DFT results

At the ωB97M-V//r²SCAN+rVV10 level, the reaction Hf(OCH3)2* + F* + Si(CH3)3(OCH3)(g) → Hf(OCH3)3* + SiF(CH3)3(g) at a top Hf atom (originally bonded to 5 F and 1 O) on amorphous HfO2 with 6.7 F per nm² (1.19 nm² cell) (remark: not checked against measurements; one patch of a glass that a learned potential made; the surface is metastable, as it has a lower form) shows a reaction energy of the ligand's uptake of -0.18 eV.

At the ωB97M-V//r²SCAN+rVV10 level, the reaction Zr(py)* + pyridine(g) → Zr(py)2* (py = pyridine) at the added Zr atom (originally bonded to 6 F) on β-phase ZrF4(100) with a single added ZrF4 unit (1.54 nm² cell) (remark: not checked against measurements; a state may be metastable; crowded by its periodic images) shows a reaction energy of the ligand's uptake of -1.40 eV.

According to ωB97M-V//r²SCAN+rVV10, the reaction Al* + TMEDA(g) → Al(TMEDA)* (TMEDA = tetramethylethylenediamine) at the added Al atom (originally bonded to 5 F) on α-AlF3(01-12) with one extra AlF3 formula unit (1.92 nm² cell) (remark: not checked against measurements) has a reaction energy of the ligand's uptake of -2.82 eV.

At the ωB97M-V//r²SCAN+rVV10 level, the reaction Ga(OCH3)* + CH3OH(g) → Ga(OCH3)2* + H* (on O) at a top Ga atom (originally bonded to 3 O) on adsorbate-free β-Ga2O3(010) (1.37 nm² cell) (remark: not checked against measurements; the surface is metastable, as it has a lower form) shows a reaction energy of the ligand's uptake of -2.81 eV.

At the RPBE//r²SCAN+rVV10 level, the reaction Ga* + F* + HI(g) → GaI* + HF(g) at a top Ga atom (originally bonded to 5 F) on (01-12) GaF3 at the fivefold site (2.01 nm² cell) (remark: not checked against measurements; a state may be metastable) shows a reaction energy of the ligand's uptake of -0.06 eV.

According to RPBE//r²SCAN+rVV10, the reaction Al(CH3)* + F* + Al(CH3)3(g) → Al(CH3)2* + AlF(CH3)2(g) at a top Al atom (originally bonded to 3 F and 3 O) on fluorinated alpha-Al2O3(0001), 10.2 F/nm² (in a rebuilt form of the surface, 1.37 nm² cell) (remark: not checked against measurements; a state may be metastable; the starting site has a lower form; the surface has many rebuilt forms, and lower ones may exist) has a reaction energy of the ligand's uptake of 1.12 eV.

According to HSE06-D3(BJ)//r²SCAN+rVV10, the reaction InCl3* + NMe3(g) → InCl3(NMe3)* at a top In atom (originally bonded to 5 O) on pristine bixbyite In2O3(111) surface (1.78 nm² cell) (remark: not checked against measurements; a state may be metastable; the last uptake includes an O atom's return to its site) has a reaction energy of the ligand's uptake of -1.02 eV.

According to ωB97M-V//r²SCAN+rVV10, the reaction Zr* + pyridine(g) → Zr(py)* (py = pyridine) at a top Zr atom (originally bonded to 6 F) on β-ZrF4(-111) (1.80 nm² cell) (remark: not checked against measurements; a state may be metastable) has a reaction energy of the ligand's uptake of -1.26 eV.

At the rev-vdW-DF2//r²SCAN+rVV10 level, the reaction CoCl2* + PMe3(g) → CoCl2(PMe3)* at the added Co atom (originally bonded to 3 Co) on Co(0001) with a single adatom (1.31 nm² cell) (remark: not checked against measurements; a state may be metastable) shows a reaction energy of the ligand's uptake of -1.69 eV.

According to rev-vdW-DF2//r²SCAN+rVV10, the reaction ScCl* + F* + SiCl4(g) → ScCl2* + SiFCl3(g) at a top Sc atom (originally bonded to 6 F) on sixfold-coordinated site on ScF3(100) (1.62 nm² cell) (remark: not checked against measurements) has a reaction energy of the ligand's uptake of -0.27 eV.

According to HSE06-D3(BJ)//r²SCAN+rVV10, the reaction Hf(NMe2)* + F* + Ga(NMe2)3(g) → Hf(NMe2)2* + GaF(NMe2)2(g) at a top Hf atom (originally bonded to already come out onto the surface, 6.3 Å from its site, and has 6 F) on fluorinated m-HfO2(-111) with 18.3 F/nm² (in a rebuilt form of the surface, 1.31 nm² cell) (remark: not checked against measurements; the surface has many rebuilt forms, and lower ones may exist; the surface is metastable, as it has a lower form) has a reaction energy of the ligand's uptake of 0.41 eV.

At the HSE06-D3(BJ)//r²SCAN+rVV10 level, the reaction Zn(CF3COO)* + CF3COOH(g) → Zn(CF3COO)2* + H* (on O) at a top Zn atom (originally bonded to 3 O) on clean w-ZnO(10-10) (1.34 nm² cell) (remark: not checked against measurements; a state may be metastable) shows a reaction energy of the ligand's uptake of -1.89 eV.

According to rev-vdW-DF2//r²SCAN+rVV10, the reaction Sc(acac)* + Hacac(g) → Sc(acac)2* + H* (on O) at a top Sc atom (originally bonded to 5 O) on pristine bixbyite Sc2O3(111) surface (1.67 nm² cell) (remark: not checked against measurements; a state may be metastable) has a reaction energy of the ligand's uptake of -1.48 eV.

According to ωB97M-V//r²SCAN+rVV10, the reaction HfI3* + F* + SiI4(g) → HfI4* + SiFI3(g) at a top Hf atom (originally bonded to 6 F) on non-crystalline HfF4 (1.39 nm² cell) (remark: not checked against measurements; a state may be metastable; one site of one small amorphous model) has a reaction energy of the ligand's uptake of 0.53 eV.